Task: estimate the BEEF-vdW on rev-vdW-DF2 geometries result for an ordered monolayer of the thiol C12H26S (R-SH → RS* + ½ H2, R = dodecyl) on clean Au(111) single-crystal surface (4.58 molecules/nm², 1 per cell) (remark: not checked against measurements; without the herringbone reconstruction).
Answer: work function of the uncoated surface 5.34 eV

Q: What does optB88-vdW on rev-vdW-DF2 geometries give for an ordered monolayer of the thiol C2H6S (R-SH → RS* + ½ H2, R = ethyl) on clean Cu(100) single-crystal surface (4.51 molecules/nm², 2 per cell) (remark: not checked against measurements; noisy by about 0.05 eV)?
A: The work function of the uncoated surface is 4.83 eV.

Q: What does optB88-vdW on rev-vdW-DF2 geometries give for an ordered monolayer of the alcohol C4H10O (R-OH → RO* + ½ H2, R = butyl) on clean W(110) single-crystal surface (4.04 molecules/nm², 2 per cell) (remark: not checked against measurements; noisy by about 0.05 eV)?
A: The work function of the uncoated surface is 5.07 eV.

Task: estimate the optB88-vdW on rev-vdW-DF2 geometries result for an ordered monolayer of the alkyne C20H38 (R-C≡CH → RCC* + ½ H2, R = octadecyl) on bare Mo(110) (4.09 molecules per nm², 2 per cell) (remark: not checked against measurements; noisy by about 0.05 eV).
Answer: work function of the uncoated surface 4.85 eV

Q: What does optB88-vdW on rev-vdW-DF2 geometries give for an ordered monolayer of the thiol C2H6S (R-SH → RS* + ½ H2, R = ethyl) on bare Ta(110) (4.35 molecules per nm², 1 per cell) (remark: not checked against measurements; noisy by about 0.05 eV)?
A: The work function of the uncoated surface is 4.99 eV.

Task: estimate the rev-vdW-DF2 result for an ordered monolayer of the thiol C2H6S (R-SH → RS* + ½ H2, R = ethyl) on clean Ag(111) single-crystal surface (3.97 molecules/nm², 2 per cell) (remark: not checked against measurements).
Answer: work function of the uncoated surface 4.79 eV

Task: estimate the optB88-vdW on rev-vdW-DF2 geometries result for an ordered monolayer of the phosphonic acid C10H6F17O3P (R-PO(OH)2 → RPO3* + H2, R = 1H,1H,2H,2H-perfluorodecyl) on bare Ru(0001) (2.27 molecules per nm², 1 per cell) (remark: not checked against measurements; noisy by about 0.05 eV).
Answer: work function of the uncoated surface 5.32 eV

Task: estimate the BEEF-vdW on rev-vdW-DF2 geometries result for an ordered monolayer of the carboxylic acid C19H38O2 (R-COOH → RCOO* + ½ H2, R = octadecyl) on clean Ir(111) single-crystal surface (3.93 molecules/nm², 1 per cell) (remark: not checked against measurements).
Answer: work function of the uncoated surface 5.71 eV

Task: estimate the optB88-vdW on rev-vdW-DF2 geometries result for an ordered monolayer of the phosphonic acid C4H11O3P (R-PO(OH)2 → RPO3* + H2, R = butyl) on bare (100) surface of TiN (4.48 molecules/nm², 2 per cell) (remark: not checked against measurements; noisy by about 0.05 eV).
Answer: work function of the uncoated surface 3.18 eV

Task: estimate the optB88-vdW on rev-vdW-DF2 geometries result for an ordered monolayer of the amine C4H11N (R-NH2 → RNH2*, R = butyl) on bare Co(0001) (5.44 molecules per nm², 2 per cell) (remark: not checked against measurements; noisy by about 0.05 eV).
Answer: work function of the uncoated surface 5.22 eV